First-principles data

With r2SCAN meta-GGA, we obtain for Mg1 Ru1 Si1 (space group Fmmm) an electrons per atom (filled shells, Ru 4d) of 7.8, a band centre from the Fermi level (filled shells, Ru 4d) of -2.95 eV, an electrons per atom (filled shells, Si 3p) of 2.9 and a band centre from the Fermi level (filled shells, Si 3p) of -4.46 eV.
With r2SCAN+rVV10, we obtain for K2 La1 Pm1 Te4 (space group P2/m) a distance to the next valence band of 0.00 eV.
Calculations on the 119Sn Mössbauer spectrum of Zr8MoSn2 (space group Immm) with r2SCAN meta-GGA yield an isomer shift against CaSnO3 or SnO2 (Sn) of 1.53 mm/s, a quadrupole splitting (Sn) of -0.40 mm/s, a field gradient Vzz (Sn) of 4.46 ×10²¹ V/m² and a field gradient's asymmetry (Sn) of 0.66.
With r2SCAN meta-GGA, we obtain for Ca5AuZn4 (space group P4/mmm) a theoretical band gap with spin-orbit coupling of 0.00 eV.
With r2SCAN meta-GGA, we obtain for Bi1 Ga1 Pd2 Ti2 (space group I-42d) a shear modulus of 45.3 GPa, a Young's modulus of 121 GPa, a Poisson ratio of 0.34, a density of 8.46 g/cm³, a hydrostatic bulk modulus of 123 GPa and a universal anisotropy index of 0.40.
With r2SCAN meta-GGA, we obtain for Be3 Eu1 O4 (space group P-62c) a mean Bader basin volume (Eu) of 18.7 Å³, a mean Bader basin volume (Be) of 1.4 Å³ and a mean Bader basin volume (O) of 14.4 Å³.
Calculations on Ir2 La1 Sc2 (space group I4/mmm) with r2SCAN meta-GGA (remark: elastically unstable) yield a density of 9.25 g/cm³.
Calculations on Pb3 S12 Sn3 Y2 (space group Pmc2_1) with r2SCAN meta-GGA yield a distance to the next valence band of 0.00 eV.
With GW (G0W0@HSE06), we obtain for wurtzite-stannite Cu2CdGeSe4 a quasiparticle weight at valence top of 0.75 and a quasiparticle weight at conduction bottom of 0.79.
With r2SCAN meta-GGA, we obtain for H8 O8 Pb1 Sr2 (space group P2_1/c) a nearest neighbours (O–H) of 0.96 Å, a nearest neighbours (Pb–O) of 2.16 Å and a nearest neighbours (Sr–O) of 2.51 Å.
Calculations on C26H34O8 (space group P1) with r2SCAN+rVV10 yield a mean Bader charge (C) of 0.29 e, a mean Bader charge (H) of 0.06 e and a mean Bader charge (O) of -1.18 e.
Calculations on La2Pt4AuSb3 (space group P-4m2) with r2SCAN meta-GGA yield an electrons per atom (filled shells, La 5d) of 2.1, a band centre from the Fermi level (filled shells, La 5d) of -2.69 eV, an electrons per atom (filled shells, La 4f) of 0.2, a band centre from the Fermi level (filled shells, La 4f) of -1.96 eV, an electrons per atom (filled shells, Pt 5d) of 9.1 and a band centre from the Fermi level (filled shells, Pt 5d) of -3.56 eV.
With r2SCAN+U, we obtain for Fe9 O16 Ti3 (space group Pnnm) a nearest neighbours (Fe–O) of 1.88 Å and a nearest neighbours (Ti–O) of 1.94 Å.
Calculations on Ac3 Cs3 Se8 U1 (space group R-3m) with r2SCAN+rVV10 yield a mean Bader charge (Cs) of 0.80 e, a mean Bader charge (Ac) of 2.01 e, a mean Bader charge (U) of 2.02 e and a mean Bader charge (Se) of -1.30 e.
Calculations on SrMgPtGa2 (space group Imm2) with r2SCAN meta-GGA yield a mean Bader basin volume (Sr) of 19.1 Å³, a mean Bader basin volume (Mg) of 7.0 Å³, a mean Bader basin volume (Pt) of 32.7 Å³ and a mean Bader basin volume (Ga) of 24.0 Å³.
With r2SCAN meta-GGA, we obtain for the 119Sn Mössbauer effect in Ca4 Sn1 Zn3 (space group R-3m) an isomer shift against CaSnO3 or SnO2 (Sn) of 2.03 mm/s, a quadrupole splitting (Sn) of 0.00 mm/s, a field gradient Vzz (Sn) of -0.029 ×10²¹ V/m² and a field gradient's asymmetry (Sn) of 0.00.
With r2SCAN meta-GGA, we obtain for C2 Pr1 Rh1 (space group Amm2) a bulk modulus of 151 GPa.
Calculations on C15H16INORu (space group P-1) with r2SCAN+rVV10 yield a field gradient Vzz (I) of 53.9 ×10²¹ V/m², a field gradient's asymmetry (I) of 0.03, a quadrupole coupling size (I) of 897 MHz and a highest NQR line (I) of 269 MHz.
Calculations on Au3 Ca2 Ga2 (space group C2/m) with r2SCAN meta-GGA yield an interband ε2 (0.5 eV) of 71, an interband ε2 (0.75 eV) of 46, an interband ε2 (1 eV) of 27, an interband ε2 (1.25 eV) of 27, an interband ε2 (1.5 eV) of 27 and an interband ε2 (2 eV) of 18.
Calculations on ScTiTe4 (space group P2/m) with r2SCAN+rVV10 yield a field gradient Vzz (Sc) of -1.37 ×10²¹ V/m², a field gradient's asymmetry (Sc) of 0.20, a quadrupole coupling size (Sc) of 7.29 MHz, a highest NQR line (Sc) of 1.55 MHz, a field gradient Vzz (Ti) of -1.61 ×10²¹ V/m² and a field gradient's asymmetry (Ti) of 0.28.
Calculations on As1 Pd1 Se1 (space group P2_13) with r2SCAN meta-GGA yield a states at the Fermi level per eV per atom of its element (Pd 4d) of 0.55, a states at the Fermi level per eV per atom of its element (As 4s) of 0.11, a states at the Fermi level per eV per atom of its element (As 4p) of 0.27 and a states at the Fermi level per eV per atom of its element (Se 4p) of 0.55.
Calculations on Ga1 Ni4 Sn3 Y2 (space group P-4m2) with r2SCAN meta-GGA yield a wavelength (dip in reflectance) of 400 nm and a reflectance (dip in reflectance) of 37 %.
With r2SCAN+rVV10, we obtain for Br2 La1 O2 Y1 (space group P4mm) a distance to the next valence band of 0.00 eV.
Calculations on Ca1 Mg1 Tl2 (space group Fm-3m) with r2SCAN meta-GGA yield a mean Bader basin volume (Ca) of 14.8 Å³, a mean Bader basin volume (Mg) of 9.8 Å³ and a mean Bader basin volume (Tl) of 39.6 Å³.